We ran r²SCAN+rVV10 on single Ta atom on freestanding 1H-phase WS$_{2}$ monolayer with two S vacancies on opposite faces at nearest sites (adatom binding site, substrate supercell of 79 atoms) and found that its HOMO energy relative to the vacuum level on the atom's side is -4.68 eV and its LUMO level, with the atom-side vacuum level as zero is -4.21 eV.
We ran r²SCAN+rVV10 on SiH$_{2}$Cl$_{2}$ on Si(111) whose top Si atoms each carry one Cl (adsorbed as the whole molecule, 0.87 per square nanometre) (remark: not checked against measurements) and found that its adsorbate binding energy E$_{b}$ (more negative = stronger binding) is -0.25 eV.
When Al2O3 in R-3c (corundum-type structure, in tension along [0001], other stresses relaxed) is calculated with r2SCAN, the deformation energy ΔE at 1% strain in tension is 1.2 meV/atom, the deformation energy ΔE at 2.5% strain in tension is 7.6 meV/atom, the deformation energy ΔE at 5% strain in tension is 29.9 meV/atom, the deformation energy ΔE at 7.5% strain in tension is 66.1 meV/atom, the deformation energy ΔE at 10% strain in tension is 115.5 meV/atom and the deformation energy ΔE at 12.5% strain in tension is 176.9 meV/atom.
When butyltrihydroxysilane adsorbed on a-Si$_{3}$N$_{4}$ with 4.3 NH$_{2}$/nm² and 4.3 NH/nm² (surface cell area 1.16 nm², p = 10 Pa) is calculated with transition-state theory on ωB97M-V//r²SCAN+rVV10 (remark: not checked against measurements; one patch of a glass that a learned potential made; the slab has a lower form), the log10 of the equilibrium fractional coverage by the intact molecule at 250 °C, ignoring reactions is -3.2.
We ran r²SCAN + defect scattering theory on the point defect $\mathrm{Ni_{Al}}$ in Ni$_{2}$Al$_{3}$ in P-3m1 (Wyckoff position 1a of Al) (remark: not checked against measurements) and found that its orientationally averaged specific residual resistivity (dilute limit) is 20.3 μΩ cm per at.%, its dρ_0,a/dc (c → 0) is 17.0 μΩ cm per at.% and its c-axis residual resistivity per atomic percent in the dilute limit is 26.9 μΩ cm per at.%.
We ran transition-state theory on rev-vdW-DF2//r²SCAN+rVV10 on the etch step (*Ge)(*GeH)2GeF + HF(g) + H2O(g) → (*Ge)(*GeH)GeF2 + *GeH2 + H2O(g) (HF breaking the Ge-Ge chain bond, with H2O as the proton's relay) on Ge(110), with one H on each top Ge atom (1.36 nm² cell) (remark: r2SCAN+rVV10 missed its lab check on barriers) and found that its log10 k (k in s⁻¹, reaction from the adsorbed state, 25 °C) is -22.2, its log10 k (k in s⁻¹, reaction from the adsorbed state, 250 °C) is -7.7 and its log10 k (k in s⁻¹, reaction from the adsorbed state, 600 °C) is 0.1.
When gaseous (SiMeCl2)2⁺ (doublet, cation of: 1,1,2,2-tetrachloro-1,2-dimethyldisilane) is calculated with ωB97X-D3(BJ), the net charge on each CH$_{3}$ group from Hirshfeld population analysis is 0.09 e, the partial charge per Si atom (Hirshfeld) is 0.39 e, the partial charge per Cl atom (Hirshfeld) is 0.01 e, the Hirshfeld spin population per CH$_{3}$ group is 0.07, the unpaired spin population on each silicon from Hirshfeld analysis is 0.26 and the unpaired spin population on each chlorine from Hirshfeld analysis is 0.09.
When a two-atom system of uncharged Cu and Ir in free space (lowest-energy electronic solution found, vs. two non-interacting atoms) is calculated with scalar-relativistic r²SCAN (remark: not checked against measurements), the interaction potential at an internuclear distance of 0.35 Å is 7829.4 eV, the interaction potential at an internuclear distance of 0.4 Å is 5298.6 eV, the interaction potential at an internuclear distance of 0.45 Å is 3716.2 eV, the interaction potential at an internuclear distance of 0.5 Å is 2671.6 eV, the interaction potential at an internuclear distance of 0.6 Å is 1412.8 eV and the interaction potential at an internuclear distance of 0.7 Å is 764.6 eV.
When thermal ALD of Ir on Ir(111) from Ir(C2H4)2(acac), then (CH3)3CNH2 (doses: 10 Pa for 2 s then 100 Pa for 10 s, with 5 s purges, acac: acetylacetonate) is calculated with a mean-field microkinetic model on r²SCAN+rVV10//rev-vdW-DF2 (worse than guessing on published processes) (remark: this model missed its lab check; the model has no sink for the precursor's carbon, so any that stays limits growth; no growth of Ir, with solid C favoured; that may be false, as this functional puts deposition too far uphill), the net Ir atom uptake per ALD cycle at 200 °C is 0.00 atoms/nm², the net Ir atom uptake per ALD cycle at 300 °C is 0.00 atoms/nm² and the net Ir atom uptake per ALD cycle at 400 °C is 0.018 atoms/nm².
When ring-closed CH$_{2}$CH$_{2}$CH$_{2}$CHCHCH adsorbed on the aluminum-terminated (110) face of Al$_{3}$Ti is calculated with RPBE//rev-vdW-DF2 (remark: the same calculation in rev-vdW-DF2 missed its lab check), the energy of formation from CH$_{4}$(g) and H$_{2}$(g) is 6.62 eV.
We ran LDA on (Sc, Ta):ZrO$_{2}$, antipolar orthorhombic Pbca, Sc/(all cations) = 3.12%, Ta/(all cations) = 3.12% (zero stress, one Zr$_{30}$ScTaO$_{64}$ special quasirandom structure (SQS)) (remark: not checked against measurements) and found that its relative energy (polar Pca2_1 phase = 0) is -13.5 meV per formula unit.
When an ordered monolayer of the sulfonic acid C6H6O3S (R-SO3H → RSO3* + ½ H2, R = phenyl) on (110) face of bare tungsten (surface density 4.72 molecules per nm², 2 in each cell) is calculated with BEEF-vdW on rev-vdW-DF2 geometries (remark: not checked against measurements), the ΔE$_{rxn}$ per molecule (vs uncoated surface + gas, negative if favourable) is -2.29 eV and the WF of the uncoated surface is 5.05 eV.